First-principles data

- Y2CoRuGa (Imm2): r2SCAN + spin-orbit coupling orbital moment μ_L of Ru for b-axis magnetisation 0.024 Bohr magnetons, orbital moment μ_L of Ga for b-axis magnetisation -0.003 Bohr magnetons, m_orb(Ru) for M ∥ a 0.024 Bohr magnetons, m_orb(Ga) for M ∥ a 0.000 Bohr magnetons